Formula & Space group & Functional & Remark & E$_{form}$ [eV per atom] \\
\hline
MgGeTe$_{2}$ & #123 & WC & doubtful: it includes the strain energy of another functional's geometry & -0.47 \\